Calculated properties

## FeScO2Br2 (space group Pmm2)
r2SCAN+U+rVV10 shifted to the HSE06 gap results
refractive index at 589 nm (along a): 2.38
refractive index at 589 nm (along b): 2.08
refractive index at 589 nm (along c): 2.20

## Hf2P2O12S (space group Cc)
r2SCAN shifted to the HSE06 gap results
refractive index at 589 nm (at 51° from a): 1.63
refractive index at 589 nm (along b): 1.64
refractive index at 589 nm (at 16° from c): 1.64

## magnesium tin telluride Mg3SnTe4 (space group P2/c)
r2SCAN+rVV10 shifted to the HSE06 gap results
refractive index at 589 nm (along c): 4.42
refractive index at 589 nm (along b): 5.03
refractive index at 589 nm (perpendicular to the bc plane): 5.25

## C16H12BrNO2 (space group P-1)
r2SCAN+rVV10 shifted to the HSE06 gap results
refractive index at 589 nm (at 45° from b): 1.67
refractive index at 589 nm (at 28° from a): 1.88
refractive index at 589 nm (at 45° from c): 2.16

## NpNa3Sb2Se6 (space group C2/m)
r2SCAN+rVV10 shifted to the HSE06 gap results
refractive index at 589 nm (perpendicular to the ab plane): 3.04
refractive index at 589 nm (along b): 3.44
refractive index at 589 nm (along a): 3.44

## NbK3Te2S2 (space group Fmm2)
r2SCAN+rVV10 shifted to the HSE06 gap results
refractive index at 589 nm (along a): 2.40
refractive index at 589 nm (along b): 3.05
refractive index at 589 nm (along c): 2.53

## CaMoF5 (space group C2/c)
r2SCAN+U shifted to the HSE06 gap results
refractive index at 589 nm (along c): 1.51
refractive index at 589 nm (along b): 1.52
refractive index at 589 nm (perpendicular to the bc plane): 1.54

## europium aluminum sulfide EuAl2S4 (space group Cccm)
r2SCAN shifted to the HSE06 gap results
refractive index at 589 nm (along a): 2.12
refractive index at 589 nm (along b): 2.09
refractive index at 589 nm (along c): 2.09

## V2OF7 (space group Cm)
r2SCAN+U+rVV10 shifted to the HSE06 gap results
refractive index at 589 nm (at 13° from a): 1.56
refractive index at 589 nm (at 56° from c): 1.69
refractive index at 589 nm (along b): 1.70

## scandium chromium vanadium oxide Sc2CrVO6 (space group R3)
r2SCAN+U shifted to the HSE06 gap results
refractive index at 589 nm (across c): 2.20
refractive index at 589 nm (along c): 2.16

## UCl3·6H2O (space group P2/c)
r2SCAN+rVV10 shifted to the HSE06 gap results
refractive index at 589 nm (along c): 1.62
refractive index at 589 nm (perpendicular to the bc plane): 1.65
refractive index at 589 nm (along b): 1.65

## CdCoF6 (space group R-3)
r2SCAN+U shifted to the HSE06 gap results
refractive index at 589 nm (across c): 1.80
refractive index at 589 nm (along c): 1.82

## zinc molybdenum oxide ZnMo2O4 (space group P-1)
r2SCAN+U shifted to the HSE06 gap results
refractive index at 589 nm (at 36° from b): 1.70
refractive index at 589 nm (at 45° from a): 1.93
refractive index at 589 nm (at 16° from c): 2.22

## sodium mercury gallium fluoride NaHg2GaF8 (space group P2/m)
r2SCAN shifted to the HSE06 gap results
refractive index at 589 nm (at 36° from c): 1.56
refractive index at 589 nm (at 35° from a): 1.57
refractive index at 589 nm (along b): 1.60

## Pd3As2O8 (space group P-1)
r2SCAN shifted to the HSE06 gap results
refractive index at 589 nm (at 40° from b): 2.03
refractive index at 589 nm (at 20° from c): 2.19
refractive index at 589 nm (at 47° from a): 2.41

## lithium palladium fluoride LiPdF4 (space group P21/c)
r2SCAN shifted to the HSE06 gap results
refractive index at 589 nm (nearly perpendicular to the bc plane): 1.85
refractive index at 589 nm (along b): 1.95
refractive index at 589 nm (at 5° from c): 2.04

## Fe10OF19 (space group Amm2)
r2SCAN+U shifted to the HSE06 gap results
refractive index at 589 nm (along a): 1.71
refractive index at 589 nm (along b): 1.61
refractive index at 589 nm (along c): 1.65

## MoW2Se4S2 (space group P3m1)
r2SCAN+rVV10 shifted to the HSE06 gap results
refractive index at 589 nm (across c): 4.66
refractive index at 589 nm (along c): 3.16

## cesium lead oxide Cs2PbO2 (space group P-1)
r2SCAN+rVV10 shifted to the HSE06 gap results
refractive index at 589 nm (at 46° from b): 2.05
refractive index at 589 nm (at 44° from c): 2.06
refractive index at 589 nm (at 25° from a): 2.12

## rubidium copper protactinium telluride RbCuPaTe3 (space group Cmcm)
r2SCAN+rVV10 shifted to the HSE06 gap results
refractive index at 589 nm (along a): 2.94
refractive index at 589 nm (along b): 2.56
refractive index at 589 nm (along c): 2.95

## Mg2PBr (space group R-3m)
r2SCAN shifted to the HSE06 gap results
refractive index at 589 nm (across c): 2.61
refractive index at 589 nm (along c): 2.51

## Ba2AlS4 (space group P-1)
r2SCAN+rVV10 shifted to the HSE06 gap results
refractive index at 589 nm (at 32° from b): 2.17
refractive index at 589 nm (at 18° from c): 2.19
refractive index at 589 nm (nearly perpendicular to the bc plane): 2.23

## ordered Hg0.25Cd0.75Te (space group P-4m2)
r2SCAN+rVV10 shifted to the HSE06 gap results
refractive index at 589 nm (across c): 3.23
refractive index at 589 nm (along c): 3.18

## lithium barium yttrium oxide LiBaYO3 (space group Cmcm)
r2SCAN shifted to the HSE06 gap results
refractive index at 589 nm (along a): 1.95
refractive index at 589 nm (along b): 1.92
refractive index at 589 nm (along c): 1.90